DFT results

cubic ZrAu2Ga (Fm-3m), (110)-oriented surface, 7.0 Å slab / r2SCAN / mean nearest-neighbour distance: 2.831 Å / vertical distance between the film's topmost and bottommost nuclei: 4.878 Å / shortest nearest-neighbor distance: 2.767 Å
cubic PdNiIn2 (Fm-3m), (110)-oriented surface, 9.0 Å slab / r2SCAN / mean nearest-neighbour distance: 2.686 Å / vertical distance between the film's topmost and bottommost nuclei: 7.091 Å / shortest nearest-neighbor distance: 2.596 Å
hexagonal Nb2NiAl3 (P63/mmc), (10-10)-oriented surface, 4.4 Å slab / r2SCAN / mean nearest-neighbour distance: 2.510 Å / vertical distance between the film's topmost and bottommost nuclei: 2.976 Å / shortest nearest-neighbor distance: 2.452 Å
BaRh2GeP, (100) surface slab, ~8 Å thick, outermost Rh replaced by Ru / PBEsol / mean nearest-neighbour distance: 2.493 Å / thickness between the outermost atoms: 6.666 Å / substituent–host nearest-neighbor distance in the film: 2.238 Å
orthorhombic GaNbO4 (gallium niobate) (Pnc2), (010)-oriented surface, 9.3 Å slab / HSE06 / mean nearest-neighbour distance: 1.820 Å / vertical distance between the film's topmost and bottommost nuclei: 10.35 Å / shortest nearest-neighbor distance: 1.682 Å
tetragonal Hf2CuIn (I4/mmm), (100)-oriented surface, 8.8 Å slab / r2SCAN / mean nearest-neighbour distance: 2.791 Å / vertical distance between the film's topmost and bottommost nuclei: 6.803 Å / shortest nearest-neighbor distance: 2.686 Å
InAl2P2Sb (I-4m2), (100) surface, 6.2 Å film / HSE06 / mean nearest-neighbour distance: 2.450 Å / vertical distance between the film's topmost and bottommost nuclei: 4.852 Å / shortest nearest-neighbor distance: 2.350 Å
GaAl4As2Sb3 (Cm), (010) surface, 6.3 Å film / HSE06 / mean nearest-neighbour distance: 2.531 Å / vertical distance between the film's topmost and bottommost nuclei: 4.944 Å / shortest nearest-neighbor distance: 2.429 Å
rhombohedral Sc2PTe2 (R-3m), 2D slab, layer count 1 / r2SCAN+D3(BJ) / mean nearest-neighbour distance: 2.756 Å / thickness between the outermost atoms: 6.864 Å / unit-cell edge length a: 3.781 Å
Cr5Al (P4/mmm), (101) surface, 5.5 Å film / r2SCAN (remark: doubtful) / mean nearest-neighbour distance: 2.560 Å / vertical distance between the film's topmost and bottommost nuclei: 4.865 Å / shortest nearest-neighbor distance: 2.508 Å
rhombohedral Sc4Co2Au (R-3m), (0001)-oriented surface, 14.2 Å slab / r2SCAN / mean nearest-neighbour distance: 2.684 Å / vertical distance between the film's topmost and bottommost nuclei: 12.80 Å / shortest nearest-neighbor distance: 2.607 Å
orthorhombic Pb3Sn2SeTe4 (Imm2), (100)-oriented surface, 4.5 Å slab / r2SCAN / mean nearest-neighbour distance: 2.924 Å / vertical distance between the film's topmost and bottommost nuclei: 2.131 Å / shortest nearest-neighbor distance: 2.726 Å
L12 CoPt3, (111)-oriented surface, 8.8 Å slab / r2SCAN / mean nearest-neighbour distance: 2.678 Å / vertical distance between the film's topmost and bottommost nuclei: 6.663 Å / shortest nearest-neighbor distance: 2.656 Å
orthorhombic Mg4YAg (Pmma), (001)-oriented surface, 7.6 Å slab / r2SCAN / mean nearest-neighbour distance: 2.898 Å / vertical distance between the film's topmost and bottommost nuclei: 5.722 Å / shortest nearest-neighbor distance: 2.808 Å
CaFeO2Cl (C2/m), (100) surface, 18.7 Å film / r2SCAN (remark: not the ground state) / mean nearest-neighbour distance: 2.141 Å / vertical distance between the film's topmost and bottommost nuclei: 18.62 Å / shortest nearest-neighbor distance: 1.732 Å
orthorhombic Pd3Bi (Pmma), (100)-oriented surface, 16.4 Å slab / r2SCAN / mean nearest-neighbour distance: 2.827 Å / vertical distance between the film's topmost and bottommost nuclei: 14.30 Å / shortest nearest-neighbor distance: 2.790 Å
hexagonal ZrSe2 (zirconium diselenide) (P63mc), 2D slab, 2-layer stack / HSE06+D3 / mean nearest-neighbour distance: 2.685 Å / thickness between the outermost atoms: 9.569 Å / mean interlayer d-spacing: 6.438 Å
Ba3Ag4Sn2 (C2/m), (110) surface, 8.9 Å film / r2SCAN / mean nearest-neighbour distance: 2.963 Å / vertical distance between the film's topmost and bottommost nuclei: 8.288 Å / shortest nearest-neighbor distance: 2.727 Å
CdCoOS, (100) film, about 11 Å thick (on the ordered crystal's own axes), with Zn for the outermost Cd / PBEsol / mean nearest-neighbour distance: 2.151 Å / thickness between the outermost atoms: 9.925 Å / substituent–host nearest-neighbor distance in the film: 2.233 Å
hexagonal Cr3N (P6322), (11-20)-oriented surface, 6.9 Å slab / r2SCAN / mean nearest-neighbour distance: 1.887 Å / vertical distance between the film's topmost and bottommost nuclei: 5.726 Å / shortest nearest-neighbor distance: 1.847 Å
hexagonal CsScS2 (P63/mmc), (11-20)-oriented surface, 3.8 Å slab / HSE06 / mean nearest-neighbour distance: 2.727 Å / vertical distance between the film's topmost and bottommost nuclei: 2.980 Å / shortest nearest-neighbor distance: 2.454 Å
YbAuSb, (10-10) surface slab, ~8 Å thick, outermost Au replaced by Pd / PBEsol / mean nearest-neighbour distance: 2.754 Å / thickness between the outermost atoms: 6.803 Å / substituent–host nearest-neighbor distance in the film: 2.569 Å
monoclinic SnTiO3 (P21/m), (010)-oriented surface, 3.7 Å slab / HSE06 / mean nearest-neighbour distance: 1.854 Å / vertical distance between the film's topmost and bottommost nuclei: 2.344 Å / shortest nearest-neighbor distance: 1.770 Å
monoclinic Al4PAsSb2 (Cm), (010)-oriented surface, 8.3 Å slab / HSE06 / mean nearest-neighbour distance: 2.445 Å / vertical distance between the film's topmost and bottommost nuclei: 7.063 Å / shortest nearest-neighbor distance: 2.326 Å